crystal	space group	system	lab value	functional	remark	result
Ag3Sn	P63/mmc	-	Ag3Sn (ε, Pmmn): formation enthalpy = -16.7 kJ/mol (298 K, nominal composition Ag0.744Sn0.256, tin solution calorimetry)	GGA-PBEsol	-	E_f -0.05 eV atom⁻¹
ordered Sn0.4Ge0.2Si0.4 (110) surface	C2/m, monoclinic	slab thickness 8.2 Å, H-passivated	-	MACE-MPA-0 (machine-learned potential)	-	E_surf with the bulk solid and H2 molecules as reference states 0.220 J/m²
CaCuO2	P4/mmm, tetragonal	-	-	PBEsol+DMFT	-	maximum PM-phase persistent d-shell moment 0.221 Bohr magnetons; largest instantaneous d-shell magnetic moment 0.788 Bohr magnetons
RuIr3Si2	Pmc21, orthorhombic	Ni atom occupying a Si lattice site (Ni_Si) (10-fold site), 25% Ni doping	-	mBEEF	-	D(E) averaged from about 0.4 eV below to about 0.4 eV above E_F 0.735 states/eV per atom
Sb2S3	P21/m, monoclinic	2D slab, 2-layer-thick film	bulk Sb2S3 (Pnma): band gap = 1.62 eV	HSE06+D3(BJ)	-	computed band gap 1.57 eV
LaZnIn	P31m, trigonal	Cd atom occupying a Zn lattice site (Cd_Zn) (next to 3 In and 6 La), 1 in every 9 substituted	-	r²SCAN	-	substitution energy 0.12 eV
Hf2Ti4In3 (100) surface	C2/m, monoclinic	13.8 Å thick layer	-	r2SCAN+D3(BJ)	-	D(E) averaged from about 0.2 eV below to about 0.2 eV above E_F 0.857 states/eV per atom
AgSnZnMnSe4	C2, monoclinic	-	-	GGA-PBEsol	-	magnetic moment per atom 0.51 μB per atom
CaPt3B	P-31m, trigonal	neutral Ar interstitial (Ar_i), vs. pure elements, 30 atoms/cell	-	r2SCAN+SOC	doubtful: it includes the strain energy of another functional's geometry	formation energy 7.00 eV
Mg2HgSe3	Cc, monoclinic	-	-	MACE-MPA-0 (machine-learned potential)	-	E_f -0.90 eV atom⁻¹
Ti2Ni2Al	P4/mbm, tetragonal	Cu atom occupying a Ni lattice site (Cu_Ni), 1 in every 12 substituted	-	HSE	-	D(E) averaged from about 0.4 eV below to about 0.4 eV above E_F 0.431 states/eV per atom
TiVMo2N4 (11-20) surface	P3m1, trigonal	7.0 Å thick layer	-	AM05	doubtful: it includes the strain energy of another functional's geometry	surface formation energy 2.79 J/m²
K2Sn3Te5 (100) surface	C2/m, monoclinic	13.6 Å thick layer	-	BEEF-vdW	-	ionization energy 4.04 eV
Fe2C	-	(010) thin film, slab thickness of about 10 Å	-	r²SCAN	-	magnetic moment per atom 1.34 μB per atom
LaCrAs2	-	(11-20) thin film, thickness t ≈ 8 Å (ordered-cell indices)	-	HSE	-	magnetic moment per atom 0.76 μB per atom
TaW4Mo	P21/m, monoclinic	neutral W on the Mo site (W_Mo), cell size N_atoms = 24	-	HSE	-	D(E) averaged from about 0.4 eV below to about 0.4 eV above E_F 0.309 states/eV per atom
Ta2MoMnRu2	I4mm	-	-	HISS	-	computed band gap 0.00 eV
chalcopyrite CdGeAs2	I-42d	-	-	r²SCAN	-	V/N 25.3 Å^3/atom
Sc6BiO12 (11-20) surface	R-3, rhombohedral	9.4 Å thick layer	-	r²SCAN	-	surface formation energy 1.34 J/m²
LiBaSr3B3N6	R-3m	-	-	PET-OMAD-S (machine-learned potential)	doubtful: the cell and its end members may not have kept one structure	enthalpy of mixing ΔH_mix from the Im-3m end members LiSr4B3N6 and LiBa4B3N6 -2.550 meV atom⁻¹
In2Al2PSbAs2	Cmm2	-	-	LDA	-	E_f -0.27 eV atom⁻¹
InSiTe3	P-31m, trigonal	Sn atom occupying an In lattice site (Sn_In), 1 in every 6 substituted	-	BEEF-vdW	-	substitution energy 0.32 eV
CoAlGe	P4/nmm, tetragonal	-	-	PET-OMat-S (machine-learned potential)	-	E_f -0.34 eV atom⁻¹
V2Ni3	Cmcm	-	-	MEAM (force field)	-	Hill-averaged shear modulus G_H 94.88 GPa; Hill Young's modulus E_H 246.6 GPa; Poisson's ratio (Hill) 0.300; speed of sound (longitudinal, polycrystalline) 6.689 km s⁻¹; S-wave velocity of the polycrystalline material 3.578 km s⁻¹; Θ_D (elastic) 513.3 K
Au3In4Sb2 (010) surface	Immm, orthorhombic	4.7 Å thick layer	-	mBEEF	-	WF 4.67 eV
Ba2SnBi2	P4/mbm	(100) surface, 12.6 Å film	-	r2SCAN+SOC	doubtful	D(E) averaged from about 0.2 eV below to about 0.2 eV above E_F 0.340 states/eV per atom
yavapaiite-type SrGeP2O8	C2/m, monoclinic	Sn atom occupying a Ge lattice site (Sn_Ge), 1 in every 4 substituted	-	r²SCAN	-	substitution energy -0.15 eV
arsenopyrite-type RhP2 (100) surface	P21/c, monoclinic	10.6 Å thick layer	bulk RhP2 (P21/c): optical gap = 1.0 eV (300 K, direct, approximate)	rev-vdW-DF2	doubtful: the gap is so narrow that the bands may be crossed or inverted	computed band gap 0.08 eV
ordered Cd0.75Hg0.25S	P1, triclinic	neutral Cd vacancy (V_Cd) (site 6 of 6), vs. pure elements, 32 atoms/cell	-	PET-OMat-S (machine-learned potential)	-	formation energy 3.74 eV
La5P4S (001) surface	I4/mmm, tetragonal	14.9 Å thick layer	-	HSE	doubtful: it includes the strain energy of another functional's geometry	surface formation energy 0.69 J/m²
SrCuSF	P4/nmm, tetragonal	P atom occupying a S lattice site (P_S), 1 in every 8 substituted	-	PET-OMat-S (machine-learned potential)	-	substitution energy 1.24 eV
Ni6Zn2Ge (10-10) surface	P-62m, hexagonal	17.6 Å thick layer	-	r²SCAN	-	surface formation energy 1.93 J/m²